Simulation summary

PET-OMat-S (machine-learned potential) gives Bi<sub>5</sub>As<sub>4</sub>S in Immm, No. 71 a min. optical phonon freq. at Γ (imag. as negative) of -101.2 cm^-1.
DFT-PBEsol predicts that eta-uranic oxide (+3.6% shear strain between [100] and [010]) (remark: without LO-TO splitting) has a maximum zone-center phonon frequency (no LO-TO splitting) of 777 cm^-1.
MACE-MPA-0 (machine-learned potential) predicts that Ca6Cd2N in Fm-3m (+0.5% biaxial strain in the (111) plane) has a strain energy of 0.278 meV per atom and a half-trace of the in-plane stress tensor (compression negative) of 0.307 GPa.
DFT-r2SCAN gives B<sub>5</sub>P<sub>3</sub>As<sub>2</sub> in C2, No. 5 (remark: doubtful) a conduction-band effective mass of 0.29 mₑ.
RPA@r2SCAN predicts that potassium iridium telluride (KIrTe<sub>2</sub>) in R-3m, No. 166 has a heat of formation of -0.61 eV/atom.
PBEsol+DMFT gives Mn<sub>3</sub>Pt intermetallic in P-4m2, No. 115 (+1.6% uniaxial strain along [100]) a maximum long-time d-shell magnetic moment in the paramagnetic phase of 3.007 μ_B and a highest instantaneous on-site magnetic moment of the d electrons of 3.320 μ_B.
PBEsol+D3(BJ) gives cesium indium iodide (Cs<sub>2</sub>InI<sub>5</sub>) in P4/mmm, No. 123 a theoretical energy band gap of 0.85 eV.
DFT (LDA) predicts that Y<sub>2</sub>ZrIr<sub>3</sub> intermetallic in P4/mmm, No. 123 (-1% biaxial strain in the (001) plane) has a theoretical energy band gap of 0.00 eV.
r2SCAN+rVV10 predicts that MnSbS2Br in C2/m (-2% biaxial strain in the (001) plane) has a net magnetic moment μ of 1.00 μB per atom.
SevenNet-0 (machine-learned potential) gives Sc<sub>4</sub>PdPt<sub>2</sub>Ga intermetallic in R-3m, No. 166 (+1.5% uniaxial strain along [0001], other dimensions held) a strain energy of 1.432 meV per atom and a σ (uniaxial, tension positive) of 1.519 GPa.
QSGW gives KBaP in F-43m (+1.2% biaxial strain in the (110) plane) a theoretical minimum direct band gap of 2.529 eV.
DFT (LDA) gives MnNi<sub>2</sub>Mg<sub>3</sub> intermetallic in P4/mmm, No. 123 (remark: not the ground state) a net magnetic moment μ of 0.00 μB per atom.
DFT-PBEsol gives Co<sub>5</sub>PdCu<sub>2</sub> intermetallic in R3m, No. 160 an electronic density of states near the Fermi level (within about 0.2 eV) of 0.901 states/eV per atom, a spin polarization ratio near the Fermi energy of -63.34 % and a maximum site-projected spin moment of 1.761 μ_B.
PET-OMat-S (machine-learned potential) gives ZrTi3Co2Pb2 in Pm a heat of formation of -0.09 eV/atom.
DFT-PBEsol predicts that Sr<sub>3</sub>Fe<sub>2</sub>O<sub>4</sub>Cl<sub>2</sub> in I4/mmm, No. 139 has a v<sub>t</sub> (polycrystal) of 3.004 km/s and a Debye temperature Θ<sub>D</sub> from the average sound velocity of 397.5 K.
DFT-r2SCAN predicts that Nb<sub>8</sub>Ru<sub>3</sub>Zn intermetallic in P4/mmm, No. 123 has an electronic density of states near the Fermi level (within about 0.4 eV) of 0.798 states/eV per atom, a VRH shear modulus G of 51.59 GPa, an E<sub>VRH</sub> of 142.9 GPa, a stiffness matrix element C11 of 269.9 GPa, a stiffness matrix element C12 of 227.3 GPa and a stiffness matrix element C13 of 145.6 GPa.
BLYP gives Ta<sub>3</sub>Ti<sub>2</sub>W<sub>3</sub> intermetallic in Immm, No. 71 (+1.6% uniaxial strain along [001]) a theoretical energy band gap of 0.00 eV.
PET-MAD-S 1.6 (machine-learned potential) predicts that K<sub>2</sub>HgSnS<sub>2</sub>Te<sub>2</sub> in Fmm2, No. 42 (remark: without LO-TO splitting) has a maximum zone-center phonon frequency (no LO-TO splitting) of 315 cm^-1.
DFT-PBEsol predicts that Y6AsS4 in Cmcm (on the lattice of Sc6AsS4) has a theoretical energy band gap of 0.00 eV.
WC gives lanthanum silver sulfide (LaAgS) in P4/nmm, No. 129 a heat of formation of -1.02 eV/atom.
DFT-r2SCAN predicts that magnesium zinc oxide (MgZn<sub>2</sub>O<sub>3</sub>) in P3m1, No. 156 (-1.2% uniaxial strain along [11-20]) (remark: without LO-TO splitting) has a maximum zone-center phonon frequency (no LO-TO splitting) of 635 cm^-1.
DFT-r2SCAN gives Ti<sub>2</sub>NbMoCo<sub>4</sub>Al<sub>4</sub> in Cm, No. 8 a mean atomic volume of 13.5 Å^3/atom.
DFT-PBEsol predicts that Mn3Fe2Pt in P3m1 (remark: not the ground state; doubtful) has a heat of formation of 0.07 eV/atom.
r2SCAN+D3(BJ) gives GeBiTe<sub>3</sub> in P-31m, No. 162 (remark: doubtful) a conduction-band effective mass of 0.19 mₑ.